compound  space group  theory  intensity reflection coefficient at 450 nm [%]  intensity reflection coefficient at 550 nm [%]  intensity reflection coefficient at 633 nm [%]  intensity reflection coefficient at 650 nm [%]
hexagonal YMg3Ag2  P63/mmc  r2SCAN  68  52  66  69
orthorhombic BaTl3  Cmcm  r2SCAN  61  64  68  68
Sr2PdPt4Sb3  P-4m2  r2SCAN  48  46  51  50
CaRu2Al10  Cmcm  r2SCAN  59  59  55  55
EuAg4Sb2  R-3m  r2SCAN  44  48  50  50
CrB-type ZrSi  -  r2SCAN  45  46  50  51
tetragonal ScHfRu2  P4/mmm  r2SCAN  42  47  50  50
tetragonal Mn2FeAl3  P4/mmm  r2SCAN  48  54  56  56
orthorhombic MgCu6Ga6  Immm  r2SCAN  71  71  69  69
monoclinic Ag2Zn3Ga3  C2/m  r2SCAN  80  76  73  73
cubic YAgAuZn  F-43m  r2SCAN  31  65  76  77
trigonal Sr3Fe2RuO9  P-3m1  r2SCAN+U  24  35  24  22